formula  space group  case  functional  remark  result
(0001) face of β-Si3N4 bearing 6.0 NH2 and 6.0 NH per 100 Å²  -  reaction N-H* + BMe3 → N-BMe2* + CH4 (first ligand exchange), 1.50 nm² cell  HSE06-D3(BJ)//r²SCAN+rVV10  -  calculated initial band gap Eg of the thin slab with its surface states 4.14 eV; highest occupied level of the slab relative to the vacuum level before the reaction -4.87 eV; position of the initial slab's lowest empty electronic state relative to E_vac -0.73 eV; calculated thin-slab Eg at the TS including surface states 4.37 eV; calculated E_gap (thin slab, incl. surface states, after reaction, any gas product removed) 4.32 eV; position of the slab's highest filled level on the vacuum scale following the reaction and release of any volatile product -5.17 eV
crystalline SiO2 in the α-cristobalite form, (101) face, with 4.9 F atoms/nm²  -  ligand transfer F* + CH3OH → OCH3* + HF, which hands OCH3 to a top Si atom (originally bonded to 3 O and 1 F), 1.63 nm² cell  r²SCAN+rVV10  -  new oxygen–silicon bond length in the product 1.60 Å
Ge  -  substitutional bismuth atom adjacent to a hydrogen interstitial defect (Bi_Ge–H_i), at the measured lattice, charge 0, C3v symmetry, atom: the defect's H, with 1 Ge as neighbours  DFT-r2SCAN  the cell may be too small  Einstein frequency along the stiffest axis (all other atoms fixed) 1809 cm⁻¹; Einstein wavenumber along the intermediate principal axis (all other atoms fixed) 743 cm⁻¹; Einstein wavenumber along the softest principal axis (all other atoms fixed) 742 cm⁻¹
hexagonal Ti2AlC  P63/mmc, hexagonal  vacancy-assisted beryllium migration, on Al's site, paired with a vacancy of Al  optB86b-vdW on r²SCAN geometries  the same calculation in r2SCAN missed its lab check  activation energy of diffusion at a fixed vacancy concentration 0.78 eV
hydroxylated β-Ga2O3(010) (5.8 terminal OH/nm², 5.8 bridging OH/nm²)  -  Zn atom (in HOZn; bonded to O, and to 3 O of the surface) of the adsorbed product of the step O-ZnEt* + H2O → O-Zn(OH)* + C2H6 (earlier: ZnEt2 binds at O-H and loses Et as C2H6), coverage 0.73 per nm²  PBEsol ΔSCF on r²SCAN+rVV10 geometries  its lab check passed, but had no case like this; its calibration, in a metal, may not carry over; the product may have lower forms  Zn 2p3/2 BE (vs. E_vac of the adsorbate-free surface, one-point calibration to experiment) 1027.06 eV
bare (10-10) face of GaN  -  Pt atom (bonded to 4 C, and to N of the surface) of intact adsorbed Pt(MeCp)Me3, coverage 1.01 per nm²  r²SCAN ΔSCF on r²SCAN+rVV10 geometries  its lab check passed, but had no case like this; partly dissociated, with a bond stretched by over 18%; its calibration, in a metal, may not carry over; at best metastable, as a reacted form is lower; less sure for a transition metal in a compound  Pt 4f7/2 BE (vs. E_vac of the adsorbate-free surface, one-point calibration to experiment) 78.67 eV
gaseous Cr(CO)5(PH3)  -  name: pentacarbonyl(phosphine)chromium  B2GP-PLYP-D3(BJ)//ωB97X-D3(BJ)  not checked against measurements; spin-contaminated  electron affinity (adiabatic, anion in loosely held pieces) 0.03 eV; anion vertical detachment energy (anion consists of loosely bound fragments) 1.92 eV
YAG (Y3Al5O12)  Ia-3d, cubic  arsenic substitutional on yttrium (As_Y), with the pure elements as reservoirs  DFT-HSE06  a hybrid suits this metal reservoir poorly; not checked against measurements  formation energy at the VBM for charge state -2 18.36 eV
(100) orthorhombic NiSi surface  Pnma, orthorhombic  MnP-type structure, axes b < a < c, 15.3 Å slab, relaxed in the 1×1 cell, cut between atomic planes 0.73 Å apart, with Si outermost on both sides, for the Ni atom 0.88 Å below the outermost atom  DFT-r2SCAN  may depend on the slab's thickness  vertical shift from the bulk lattice site (positive towards the vacuum) -0.02 Å; lateral atomic relaxation from the bulk-truncated position 0.05 Å; Bader charge -0.57 e; minimum Ni-Si distance 2.277 Å
AlN  -  hafnium substitutional on aluminum adjacent to a zirconium substitutional on aluminum (Hf_Al–Zr_Al), charge -1, spin 1/2, about Cs symmetry, nucleus: Al with 4 N at 1.80 to 1.92 Å, 3.22 Å from the atom with the most spin, mean of 2 alike  DD-PBE0 on HSE06 geometries  the isotropic part lacks core polarization  a_iso(²⁷Al) 25.2 MHz; ²⁷Al anisotropic hyperfine constant b (A∥ = a + 2b) 1.46 MHz
O-vacancy defect in a-In-Ga-Zn-O of metal composition In:Ga:Zn = 3:2:1 (atomic)  -  174-atom sample no. 6  DFT-r2SCAN  a learned potential made the glass; not checked against measurements; corrected for the glass's own relaxation  Em (long-range, from the deepest site), q = +2 1.47 eV
Si3H8* ⟶ SiH3SiHSiH3* + H* on a 8.8 nm⁻² Cl-precovered, Si-terminated RhSi(011) surface (MnP type, b < a < c)  -  1.58 nm² cell  r²SCAN+rVV10//rev-vdW-DF2  the same calculation in rev-vdW-DF2 missed its lab check on clean surfaces' barriers; the barrier may be far too high, as the path may not begin at the reactant's lowest pose; the layer rearranges into a higher form than its reference, and a lower one may exist; the barrier may be too low, as DFT didn't follow the whole path  transition-state energy relative to the adsorbed reactant 0.66 eV; transition-state energy relative to the gas-phase reactant -0.17 eV
heavily Cd-doped GaAlAs2 (P-4m2) with 6.25% substitution on the Al sublattice (6.8×10²⁰ cm⁻³)  -  ordered alloy, periodic array of neutral dopants, at the undoped r2SCAN lattice, no spin-orbit coupling  TASK on r²SCAN geometries  not checked against measurements  Fermi energy below the valence band edge for jellium doping of the pure host to the same hole density 0.192 eV
rutile GeO2  P42/mnm, tetragonal  iridium substitutional on germanium (Ir_Ge), charge +1, spin 1, about D2h symmetry, nucleus: Ir with 6 O at 1.92 to 1.93 Å, part of the defect and with the most spin  r²SCAN on HSE06 geometries  transition-metal guests' couplings missed their lab check; the orbital term is left out, and may be large; the isotropic part lacks core polarization; in a test radical the isotropic part was over 25% off the all-electron value  anisotropic ¹⁹³Ir hyperfine constant b (A∥ = a + 2b) 9.12 MHz
NbSi2  P6222  B trapped at a vacancy of Nb, B next to 4 Si  DFT-r2SCAN  rough, from a coarse k-mesh  trace of the relaxation volume tensor 1.8 Å³
orthorhombic Si2N2O  Cmc21, orthorhombic  aluminum substitutional on silicon adjacent to an oxygen-on-nitrogen antisite (Al_Si–O_N), charge -1, spin 1/2, about C1 symmetry, nucleus: O with 1 Si at 1.59 Å and 1 Al at 1.74 Å, part of the defect, 2.73 Å from the atom with the most spin  DFT-HSE06  this charge is never the stable one  isotropic ¹⁷O hyperfine constant A_iso 0.34 MHz; anisotropic part b of the ¹⁷O hyperfine interaction (A∥ = a_iso + 2b) -0.17 MHz; nuclear quadrupole coupling constant of ¹⁷O -3.31 MHz; asymmetry parameter η 0.56; ∫(ρ↑ − ρ↓) dV over the atom's Voronoi cell 0.000 electrons
BN  F-43m  Ti on B's site, net spin 0 μB at charge +1 and 1 μB at charge 0  DFT-r2SCAN  such energies were too low in their lab check  vertical emission energy for radiative capture of an electron by the defect in charge state +1 1.58 eV; vertical defect-to-conduction-band transition energy, initial charge 0 2.57 eV; vertical emission energy for radiative capture of a hole by the defect in charge state 0 2.43 eV; vertical photoionization energy for hole emission from charge state +1 3.42 eV
amorphous InGaZnO_x (In/Ga/Zn molar ratio 2/1/2)  -  O atom (bonded to 3 In and 1 Ga; 3.36 Å from the defect) at an O vacancy holding one H (charge -1; as H on metal; the missing O was bonded to 2 In and 1 Ga; nearest metals Ga at 1.6 Å, In at 1.6 Å, In at 2.8 Å, Ga at 3.2 Å and Zn at 3.5 Å)  DFT-r2SCAN  such values missed their lab check; a learned potential made the glass; it may ionize in a larger cell; metals trap two of the electrons, and in HSE06 such forms are almost never as stable as charge +1  ¹⁷O QCC (C_Q) 3.16 MHz; electric field gradient asymmetry parameter 0.37
GaAs  -  sulfur substitutional on arsenic adjacent to a hydrogen interstitial defect (S_As–H_i), net spin 0 μB at charge +2 and 1 μB at charge +1, in a metastable form at charge +2  HISS  one charge is never the lowest (negative U); the pair isn't bound at some charges; this method missed its lab check  double donor level (2+/1+) above Ev 0.75 eV; double donor level (2+/1+) below Ec 0.97 eV
tetragonal Mo2N  I41/amd, tetragonal  free-standing (101) slab, 1.12 nm thick,, 18 atomic layers, both faces Mo-terminated and cut 0.94 Å above the next Mo/N layer, 300 K, current along [1-1-1]  PBEsol on rescaled r²SCAN geometries  not checked against measurements  ballistic electrical conductance per unit transverse length 6.04 G₀/nm; Sharvin conductance per unit area 0.419 ×10¹⁵ S/m²; per-area ballistic conductance ratio (G/A)/(G/A)_bulk 0.454; relative conductivity σ/σ_bulk (constant-τ approximation, same τ for both) 0.213
pristine C54 TiSi2(001)  -  N atom (bonded to 2 C and Ta; N-C 1.45 Å, N-Ta 1.98 Å) of intact adsorbed Ta(NMe2)5, coverage 0.64 per nm²  RPBE ΔSCF on r²SCAN+rVV10 geometries  its lab check passed, but had no case like this; the thin slab distorts; the surface is metastable, as it has a lower form; at best metastable, as a reacted form is lower; the hole is probably overscreened in this small cell; a charge-transfer final state, so the main line may lie higher  BE(N 1s) relative to the Fermi edge with single-line experimental calibration 399.45 eV
a free-standing (001) film of 6 cation layers cut from antipolar orthorhombic (Pbca) ZrO2  -  indexed on a 10.1 × 5.3 × 5.1 Å cell, with 2 × (O replaced by 2 F) on each face per 53 Å² cell  PBEsol on r²SCAN+rVV10 geometries  not checked against measurements  specific surface energy (mean of both faces, relative to the crystal and free HF and H2O at 0 K) 0.0 J/m2; formation energy relative to bulk monoclinic P21/c and gas-phase HF and H2O at 0 K 35.4 meV per cation; energy of the uncleaved crystal above the bulk monoclinic phase (space group P21/c) 41.0 meV per cation; unsigned vacuum potential jump ΔV_vac between opposite faces 0.00 eV
amorphous In-Zn oxide (In:Zn = 5:1)  -  O atom (bonded to 3 In; 3.62 Å from the defect) at interstitial H (charge +1; as a hydroxyl; nearest metals Zn at 2.5 Å, Zn at 2.5 Å, In at 2.7 Å, In at 2.7 Å and In at 2.8 Å)  DFT-r2SCAN  not checked against measurements; a learned potential made the glass; without the cell's charged background, about 0.2 eV higher per unit of positive charge; with the core hole its sign may differ  O 1s XPS binding energy shift (initial-state approximation) referenced to the mean of all O sites in the defect-free film -0.18 eV; ΔEB(O 1s, initial state) with respect to the same site in the defect-free cell 0.02 eV
amorphous Ga-Zn oxide (Ga:Zn = 1:2)  -  Zn atom (bonded to 4 O; 3.77 Å from the defect) at interstitial H (charge +1; as a hydroxyl; nearest metals Ga at 2.5 Å, Zn at 2.5 Å, Zn at 2.8 Å, Ga at 3.0 Å and Zn at 3.3 Å)  DFT-r2SCAN  such values missed their lab check; a learned potential made the glass; includes a lasting rearrangement of the glass  ⁶⁷Zn quadrupolar coupling constant C_Q 28.4 MHz; electric field gradient asymmetry parameter 0.48
a bilayer of boron phosphide on MoSSe (S-Mo-Se from the bottom) in AbA Ba stacking  -  sites lettered from the bottom, anions in capitals, strained to a common lattice  DFT (LDA)  not checked against measurements  interlayer distance between facing atomic planes 3.452 Å; potential step ΔV (upper minus lower vacuum) 830.1 mV; interlayer shear frequency ωS in the rigid-layer model 13.4 cm⁻¹; out-of-plane rigid-layer mode frequency 51.0 cm⁻¹
Cu(CH3CH(CH3)NC(CH3)NC(CH3)CH3) adsorbed on Al/Cu-terminated θ-CuAl2(101)  -  -  rev-vdW-DF2  this method missed its lab check  formation energy w.r.t. Cu(s) + CH4(g) + NH3(g) + H2(g) 5.86 eV
an N vacancy with added H near the interface of Si3N4 on the polar faces of GaN  -  1.2 Å into the amorphous Si3N4 from interface 1, the Ga face, (0001), of GaN against Si3N4  DFT-HSE06  one site in one model; this method missed its lab check  Fermi contact coupling of 29Si at the atom carrying the most spin, charge state +1 -397.5 MHz
intermediate of the gas-phase reaction Ru(EtCp)(dmpd) + Si(NH2)4 → Ru(dmpd)(NH2) + Si(NH2)3(cyclo[C(CH2CH3)CHCHCHCH])  -  singlet, with both the old and the new bonds; second reactant: a molecular model of an amino group; surface modeled: silicon nitride; dmpd: 2,4-dimethylpentadienyl  ωB97X-D3(BJ)  -  S_rel (298 K, 1 bar, separated reactants as zero) -217.8 J/(mol K); bond length d_Ru–N of the additional bond between the two reacting species 2.10 Å; MBO(Ru–N) for the additional bond between reactants 1 and 2 0.57; Hirshfeld charge of the first reactant fragment 0.02 e
tetragonal (P42/nmc) ZrO2 with Sc on 12.5% of the cation sites and compensating vacancies on 3.12% of the O sites  -  clamped to the polar phase's (001) plane at -2% biaxial strain, in its own lowest orientation, one quasi-random Zr28Sc4O62 cell  DFT (LDA)  not checked against measurements  shortest axis of the pseudocubic unit cell 4.924 Å; length of the middle pseudocubic axis 5.045 Å; maximum pseudocubic lattice parameter 5.088 Å
amorphous Y2Si2O7  -  one N2 molecule, at one cell's bottleneck, in a ring of 3 Y, 2 Si and 5 O atoms, centred 1.74 Å from the nearest atom of the undisturbed glass, closest contact N to O 2.27 Å  transition-state theory on r²SCAN+rVV10  not checked against measurements; a learned potential made the glass; bonds of the glass change; a lower path may be missing; uncertain by an order of magnitude or more; a real film may be far more permeable  base-10 logarithm of the gas permeability of that cell in mol/(m·s·Pa) at 25 °C in the dilute limit -61.6; base-10 logarithm of the gas permeability of that cell in mol/(m·s·Pa) at 200 °C in the dilute limit -44.5; base-10 logarithm of the gas permeability of that cell in mol/(m·s·Pa) at 400 °C in the dilute limit -35.8; base-10 logarithm of the gas permeability of that cell in mol/(m·s·Pa) at 900 °C in the dilute limit -26.9
the aqueous cleavage of the Si-O bond of Si(OH)3-OSi(NH2)3 (a cluster model of silicon oxynitride) by HF  -  3 further explicit waters, etchant at 1 mol/L, associative path  ωB97M-V/SMD//B3LYP-D4  this method missed its lab check  Gibbs free energy of activation ΔG‡ at 25 °C for the greatest climb from the reactants or any previously reached minimum 42.1 kJ/mol; log10 of the Eyring rate constant per bond (s⁻¹) at 25 °C and 1 M etchant 5.4; Eyring log(k2/M⁻¹ s⁻¹) per bond at 25 °C and infinite dilution 8.1
product complex of the gas-phase ligand exchange Rh(Me-amd)(CO)2 + SiH2Cl2 → RhCl(CO)2 + SiH2ClN(C(CH3)(NCH3))(CH3)  -  singlet; Me-amd: N,N'-dimethylacetamidinate  PW6B95-D3(BJ)//ωB97X-D3(BJ)  not checked against measurements  enthalpy change from the free reactants at 298 K -78.1 kJ/mol